First-principles data

cobalt gallium telluride CoGaTe3 (space group #164) by r2SCAN+rVV10 => K0 40 GPa
YCu3O6 (space group C2/c) by r2SCAN+U => mass per unit volume 4.83 g cm⁻³
Be2Si3CN4 (space group #36) by HSE06 => V/N 8.7 Å³/atom
ZnHf4Se8 (space group P3m1) by r2SCAN, with independent particles => film extinction coefficient at 193 nm 1.94, film refractive index at 193 nm 2.26, thickness needed to block 193 nm light to OD 3 54 nm
Sc2Tb2Ge2H3 (space group #139) by r2SCAN => formation energy from the elements -0.84 eV per atom
Fe5Co3 (space group Im-3m), (110) surface by r2SCAN => E_surf 2.71 J/m2
molybdenum aluminum germanide Mo2AlGe3 (space group #5) by r2SCAN => maximum atomic magnetic moment μ_max 0.33 μB, magnetic polarization J 0.09 T, absolute spin polarisation at the Fermi level 11 %, energy of the lowest non-ferromagnetic order relative to the ferromagnetic state 5 meV per magnetic atom
Ti2Nb2C3Cl2 (space group R3m) by vdW-DF3-opt2 => mass per unit volume 5.33 g cm⁻³, decomposition energy (negative if stable) 39 meV atom⁻¹, total DOS at the Fermi energy 0.31 per eV per atom
calcium zinc antimonide CaZnSb2 (space group #139) by r2SCAN => magnetization M 0.00 μ_B/atom
Sc4PdCdNa8O12 (space group #2) by r2SCAN+rVV10 => formation energy from the elements -2.44 eV per atom
barium phosphide Ba3P (space group #12) by LDA => mass per unit volume 3.85 g cm⁻³, decomposition energy (negative if stable) 78 meV atom⁻¹, total DOS at the Fermi energy 1.19 per eV per atom
copper palladium oxide CuPd3O4 (space group #58), temperature: 300 by Boltzmann equation in PET-MAD, on a structure that the potential relaxed and DFT didn't => average phonon thermal conductivity at room temperature from Boltzmann transport with an ML potential 35.08 W m-1 K-1, largest principal value of the lattice thermal conductivity tensor at room temperature (machine learning interatomic potential, phonon BTE) 38.34 W m-1 K-1, phonon thermal conductivity κph in the direction where it is lowest, from the Boltzmann equation with an ML potential at room temperature 32.52 W m-1 K-1, ratio of maximum to minimum directional lattice thermal conductivity at room temperature from the Boltzmann transport equation with a machine learning interatomic potential 1.18, mean lattice contribution to the thermal conductivity at room temperature with all elements monoisotopic (Boltzmann equation, machine-learnt potential) 37.32 W m-1 K-1, mean relative phonon linewidth at room temperature (BTE, machine-learning potential) 0.64 %
orthorhombic gallium(III) selenide(130) slab (space group #44) by r2SCAN+rVV10 => E_surf 0.48 J/m2
NiAs-type magnesium polonide by r2SCAN+rVV10 => mass per unit volume 6.81 g cm⁻³, crystal binding energy relative to isolated atoms 2.85 eV per atom [lab value: density 6.7 g/cm³ (NiAs type, calculated from lattice parameters)]
Sn2Ag2Ge3P6 (space group #121) by r2SCAN => formation energy from the elements -0.03 eV per atom
scandium aluminum fluoride ScAlF6 (space group #148), temperature: 300, grain: 20 by r2SCAN => lattice thermal conductivity along the most conductive direction at room temperature (BTE, r2SCAN) 6.70 W m-1 K-1, κL (avg., isotopically pure, 300 K, r2SCAN-BTE) 5.54 W m-1 K-1, τ_4ph⁻¹/τ_tot⁻¹ for heat-carrying modes (r2SCAN-BTE, T = 300 K) 17.2 %, Λ50 at room temperature (phonon BTE, r2SCAN) 5.6 nm, a-axis lattice thermal conductivity at room temperature (r2SCAN, phonon BTE) 4.96 W m-1 K-1, b-axis κl at room temperature obtained by solving the BTE with the r²SCAN functional 4.96 W m-1 K-1
ordered Mg0.5Zn0.5Sc3Ti4N8 (space group #25) by r2SCAN => energy width of the hyperbolic regime 0.00 eV, C* (CIE L*C*h) 9, CIE L* 55, redness (a*) -4, yellowness (b*) -8, minimum ħω_p over polarizations 3.52 eV
RuIn3 (space group P42/mnm) by r2SCAN => r2SCAN-calculated ε_inf 21.70
Ag3Au3In2Ga4O12 (space group P-62m), temperature: 300, grain: 50 by Boltzmann equation in PET-MAD, on a structure that the potential relaxed and DFT didn't => average phonon thermal conductivity at room temperature from Boltzmann transport with an ML potential 10.83 W m-1 K-1, largest principal value of the lattice thermal conductivity tensor at room temperature (machine learning interatomic potential, phonon BTE) 10.94 W m-1 K-1, phonon thermal conductivity κph in the direction where it is lowest, from the Boltzmann equation with an ML potential at room temperature 10.77 W m-1 K-1, ratio of maximum to minimum directional lattice thermal conductivity at room temperature from the Boltzmann transport equation with a machine learning interatomic potential 1.02, mean lattice contribution to the thermal conductivity at room temperature with all elements monoisotopic (Boltzmann equation, machine-learnt potential) 10.93 W m-1 K-1, mean relative phonon linewidth at room temperature (BTE, machine-learning potential) 1.52 %
mercury tungsten selenide HgWSe2 (space group #187) by r2SCAN+rVV10 => formation energy from the elements -0.43 eV per atom
half-Heusler BiCoHf (space group #216) by r2SCAN+rVV10 => shear modulus G 76 GPa, modulus of elasticity in tension 193 GPa
ZnN2O2F4(311) slab (space group #12) by r2SCAN+rVV10 => E_surf 0.43 J/m2
ordered AuIn0.25Ga0.75O2 (space group #194), temperature: 300, grain: 50 by Boltzmann equation in PET-MAD, on a structure that the potential relaxed and DFT didn't => average phonon thermal conductivity at room temperature from Boltzmann transport with an ML potential 12.43 W m-1 K-1, largest principal value of the lattice thermal conductivity tensor at room temperature (machine learning interatomic potential, phonon BTE) 18.79 W m-1 K-1, phonon thermal conductivity κph in the direction where it is lowest, from the Boltzmann equation with an ML potential at room temperature 9.25 W m-1 K-1, ratio of maximum to minimum directional lattice thermal conductivity at room temperature from the Boltzmann transport equation with a machine learning interatomic potential 2.03, mean lattice contribution to the thermal conductivity at room temperature with all elements monoisotopic (Boltzmann equation, machine-learnt potential) 12.77 W m-1 K-1, mean relative phonon linewidth at room temperature (BTE, machine-learning potential) 1.82 %
palladium aluminate (space group #122) by r2SCAN => K0 127 GPa
Pd2SiSe4 (space group #141) by HSE06 => calculated band gap 0.00 eV
magnesium chromium sulfide Mg16Cr3S19 (space group #146) by r2SCAN => mass per unit volume 2.90 g cm⁻³, decomposition energy (negative if stable) 18 meV atom⁻¹, crystal binding energy relative to isolated atoms 4.00 eV per atom
Ga2ZnGeP4 (space group #82) by TASK => excess of the minimum direct energy gap over Eg (DFT, TASK functional) 0.21 eV
ScTiTe (space group Pnma) by r2SCAN+rVV10 (remark: the magnetic order is undecided) => magnetization M 0.00 μ_B/atom
ordered Rb0.5K0.5BiO3(211) slab (space group #225) by r2SCAN => E_surf 0.85 J/m2
barium zinc phosphide BaZn2P2 (space group #164) by HSE06 => formation energy from the elements -0.78 eV per atom
beryllium silicon nitride (space group #112) by r2SCAN => calculated minimum direct band gap 4.12 eV
nickel manganese indium oxide NiMnIn2O6 (space group #14) by r2SCAN+U => magnetization M 0.50 μ_B/atom